DFT results

Calculations on the gas-phase ligand exchange Ru(acac)2(CO)2 + SiH2I2 → Ru(acac)I(CO)2 + SiH2IOC(CH3)(CHC(CH3)(O)) (acac: acetylacetonate) with ωB97X-D3(BJ) yield a length of the new ruthenium–iodine bond in the first reaction product of 2.57 Å, a Mayer bond order of the first product's new ruthenium–iodine bond of 1.19, a partial atomic charge (Hirshfeld) on Ru in product 1 of 0.38 e, a distance between the newly bonded Si and O atoms in the second product of 1.72 Å, a Mayer bond order (MBO) of the newly formed Si–O bond in the second product of 1.44 and a Hirshfeld charge of the silicon atom in the second product of 0.33 e.